First-principles data

- Zr4VC5 in R-3m: PBEsol density of states within about 0.4 eV of the Fermi level 0.289 states/eV per atom
- rutile HfO2, (001) face, 8.0 Å thick: HSE06@PBE electron affinity 1.66 eV; vs expt.: HfO2 (phase not stated): electron affinity = 2.5 eV
- B33 NiTi: LDA lattice constant a 2.844 Å, lattice constant b 9.201 Å, lattice constant c 3.929 Å, density 6.885 g/cm³, mean distance to the nearest neighbour 2.483 Å, shortest distance between two atoms 2.483 Å; vs expt.: NiTi (austenite, Pm-3m): density = 6.45 g/cm³ (typical value for wire)
- intermetallic HfRe2 in No. 194, neutral rhenium vacancy defect (Vac_Re) (site 1 of 2), 36-atom host supercell, Re-rich regime: r2SCAN formation energy 3.45 eV
- Ca3MnO4 (calcium manganese oxide) in No. 12, (010) face, 6.6 Å thick: MACE-MPA-0+D3(BJ) (machine-learned potential) surface energy 1.68 J/m2
- chalcopyrite AgGaS2, (110) face, 6.1 Å thick: PW91 theoretical band gap 1.92 eV; vs expt.: bulk AgGaS2 (chalcopyrite, I-42d): band gap = 2.73 eV (300 K)
- InGa2AlP4 (indium gallium aluminum phosphide) in No. 8, (010) face, 3.9 Å thick: PBEsol mean distance to the nearest neighbour 2.314 Å, distance between the film's outermost nuclei 2.682 Å, shortest distance between two atoms 2.282 Å
- MgO (magnesium oxide) in No. 216, (110) face, 9.8 Å thick: AM05 (remark: doubtful: it includes the strain energy of another functional's geometry) surface energy 1.42 J/m2; vs expt.: MgO (Fm-3m): surface energy = 1.2 J/m² (298 K)
- SrH2 (strontium hydride) in No. 225, (111) face, 16.9 Å thick: HSE06@PBE electron affinity 2.43 eV
- C1 N2 Nb2 Ta1 in No. 156, neutral antisite tantalum on the niobium sublattice (Ta_Nb) (next to 6 N), 24-atom supercell: PBEsol density of states within about 0.4 eV of the Fermi level 0.382 states/eV per atom
- NaBi in P4/mmm, (110) surface, 9.6 Å film: r2SCAN density of states within about 0.2 eV of the Fermi level 0.352 states/eV per atom
- 2H-SiGe, (11-20) face, film thickness: 7.8 Å, termination: H: PBEsol distance between the film's outermost nuclei other than H 5.819 Å, shortest distance between two atoms other than H 2.389 Å
- Al3 As2 O12 P1 in No. 5: MACE-MPA-0+D3(BJ) (machine-learned potential) bulk modulus 33 GPa
- S5 Sb8 Te7, nanosheet: r2SCAN mean electron effective mass 0.16 m_e
- NbIrSi (niobium iridium silicide) in No. 62, (100) face, 6.4 Å thick: MACE-MPA-0 (machine-learned potential) surface energy 2.93 J/m2
- Ca2SnO4 (calcium tin oxide) in No. 55, (010) face, 9.7 Å thick: LDA ionization energy 5.36 eV
- BaSrTi2O6 (barium strontium titanium oxide) in No. 38, neutral interstitial oxygen (O_i), 30-atom cell, chemical potentials of the pure elements: AM05 (remark: doubtful: it includes the strain energy of another functional's geometry) formation energy 1.34 eV
- Li2NbBiO6 (lithium niobium bismuth oxide) in No. 146, neutral interstitial bismuth (Bi_i), 40-atom supercell: PBE largest shift of a host atom 3.321 Å
- Sr2AuC (strontium gold carbide), film with its surfaces parallel to the (001) planes, ca. 10 Å thick, outermost gold exchanged for mercury: PBEsol mean distance to the nearest neighbour 2.696 Å, height between the outermost atoms 7.846 Å, distance from a replaced site to the nearest atom of the rest of the film 2.924 Å
- wurtzite GaAs in P63mc, (11-20) surface, 6.0 Å film: HSE06@PBE theoretical smallest direct gap 1.956 eV; vs expt.: bulk GaAs (zincblende, F-43m): band gap = 1.43 eV
- Nb5Sb4 (niobium antimonide) in No. 87: PBE density of states within about 0.4 eV of the Fermi level 0.477 states/eV per atom
- Mg4ZnS5 in C2/m: HSE06@PBE theoretical smallest direct gap 3.180 eV
- wurtzite MgTe, cadmium at the magnesium position (Cd_Mg), 1 of 18 replaced: LDA theoretical widest gap near the Fermi level 1.949 eV, theoretical gap between filled and empty levels 1.949 eV; vs expt.: undoped MgTe (β, wurtzite, P63mc): band gap = 3.49 eV (direct)
- Ge2 N8 Si3 Sn1 in No. 12: PBEsol lattice constant a 9.955 Å, lattice constant b 5.729 Å, lattice constant c 5.781 Å, β of the conventional cell 125.1 °
- chalcopyrite MgSiP2: MACE-MPA-0 (machine-learned potential) formation energy -0.44 eV/atom
- Ge3 Si1 Sn2 in No. 8, (010) face, film thickness: 6.4 Å, termination: H: HSE06 electron affinity 3.23 eV
- C3 Si12 Sn1 in No. 156: MACE-MPA-0 (machine-learned potential) formation energy 0.27 eV/atom
- Mo2 S3 Te1 in No. 8, nanosheet, 2 monolayers: PBE+D3(BJ) mean distance to the nearest neighbour 2.450 Å, height between the outermost atoms 9.882 Å, mean spacing of the layers 6.380 Å
- BaMn2Sb2 in I4/mmm, (101) surface, 8.4 Å film: LDA (remark: not the ground state) net magnetic moment 0.78 μB/atom
- LiBeAs in P4/nmm, (100) surface, 7.5 Å film: LDA ionization energy 4.35 eV
- Sb2 Te3, nanosheet: HSE06 electron affinity 4.32 eV
- ZnInAlS4 (zinc indium aluminum sulfide) in No. 160, neutral antisite indium on the zinc sublattice (In_Zn), 28-atom cell, chemical potentials of the pure elements: PBE+D3 (remark: doubtful: it includes the strain energy of another functional's geometry) formation energy 0.97 eV